* NiFe(201̄) surface in C2/m, No. 12, Fe termination above Ni: r2SCAN specific surface energy 2.51 J m⁻²
* Au₂BaGeS₄(011) surface in C222₁, No. 20, AuS termination above 3 S: r2SCAN specific surface energy 0.25 J m⁻²
* CuC₂NH₂Br(011̄) surface in P1̄, No. 2, H termination above Br, from the bulk band edges: r2SCAN+rVV10 electron affinity χ 3.66 eV
* SnCdAsP in I2₁2₁2₁, No. 24, O dopant on an As site (O_{As}), in the growth regime where the defect forms most readily: r2SCAN+rVV10 with HSE06 band edges (remark: further charges may be stable) defect formation enthalpy with the Fermi energy at midgap 1.73 eV
* CuCaP₄O₁₂(111̄) surface in C2/c, No. 15, O (out of PO) termination above a half layer of P, 3 O, P (out of PO) and O: r2SCAN perpendicular relaxation of the outermost oxygen atoms away from the slab's central plane 0.33 angstrom
* Ba₂Si (dibarium silicide) in Pnma, No. 62, Y dopant on a Ba site (Y_{Ba}), multiplicity 4, Wyckoff letter c, fractional position 0.15, 0.25, 0.58: HSE06 (remark: further charges may be stable) E(+/0) - E_VBM 0.30 eV, E_CBM - E(+/0) 0.00 eV
* Sc₅SiO₅(201̄) surface in C2/m, No. 12, a half layer of Sc termination above O and, on the other side, a half layer of Sc termination above Sc₂O₃: r2SCAN mean direction-averaged surface stress (tensile positive) 1.3 N/m
* Cd₂OSe in I4̄2d, No. 122, native Se interstitial (Seᵢ): r2SCAN with HSE06 band edges (remark: further charges may be stable) spectral width of the emission at T = 300 K (h⁺ capture, initial q = 0) 0.32 eV